First-principles data

compound	system	theory	remark	E_IS relative to neutral site + free H atom [eV]	energy of the TS with respect to the neutral site alone and an isolated hydrogen atom [eV]	relative energy of the final state, neutral site plus free H atom as reference [eV]
V_O near the SiO2/Al0.25Ga0.75N interface on the polar faces of Al0.25Ga0.75N	1.1 Å into the amorphous SiO2 from interface 2, the N face, (000-1), of Al0.25Ga0.75N against SiO2, total charge 0, reaction: Si-Si + a free H atom → Si• + H-Si, or a bridge of H	DFT-HSE06	one path at one site in one model; not checked against measurements	0.01	0.64	-1.06